First-principles data

1. V4O3F9 (P1, No. 1): r2SCAN+U effective hole mass along a direction 15 degrees from the crystallographic b axis 2.8 m0, hole mass 16° off the bc-plane normal 3.6 m0
2. Li2Mg3PuO6 (C2/m): r²SCAN m* of holes at 19° from the normal to (001) 5.1 m0, hole effective mass along b 14 m0, hole mass 19° off the a-axis 24 m0
3. AsSeBr (P21/m, No. 11): r2SCAN+rVV10 hole effective mass along b 0.83 m0, hole mass 9° off [101] 1.1 m0, hole mass 12° off [10−1] 2.9 m0
4. potassium plutonium chloride K2PuCl6 (P-1, No. 2): r2SCAN+rVV10 m* of holes at 19° from the normal to (001) 3.2 m0, hole mass 2° off the a-axis 12 m0
5. cesium nickel indium chloride CsNiInCl6 (P312, No. 149): r2SCAN+U+rVV10 ab-plane hole mass 5.2 m0, mh* along c 22 m0
6. SnSO4 (P21/c): r²SCAN hole eff. mass (17° from c) 2.7 m0, hole mass 17° off the bc-plane normal 5.5 m0, hole effective mass along b 12 m0
7. sodium strontium gallium phosphide NaSrGaP2 (C2/m, No. 12): r2SCAN+rVV10 hole effective mass along b 0.20 m0, m* of holes at 5° from the normal to (001) 1.4 m0, hole mass 5° off the a-axis 14 m0
8. cesium americium oxide Cs5AmO6 (C2/m, No. 12): r²SCAN hole effective mass along b 10 m0, hole mass 16° off the bc-plane normal 10 m0, hole eff. mass (16° from c) 23 m0
9. stannite CdAg2GeSe4 (I-42m, No. 121): r2SCAN+rVV10 ab-plane hole mass 0.72 m0, mh* along c 0.68 m0
10. potassium neptunium plutonium selenide K3Np2PuSe6 (C2/m, No. 12): r2SCAN+rVV10 hole mass along the a-axis 0.77 m0, hole effective mass along b 2.9 m0, hole effective mass mh* normal to the (001) plane 35 m0
11. rubidium actinium bismuth selenide Rb3AcBi2Se6 (C2/m, No. 12): r2SCAN+rVV10 hole mass 2° off the a-axis 1.3 m0, hole effective mass along b 1.4 m0, m* of holes at 2° from the normal to (001) 32 m0
12. potassium uranium chloride K2UCl6 (P-1, No. 2): r2SCAN+U hole mass 3° off the a-axis 25 m0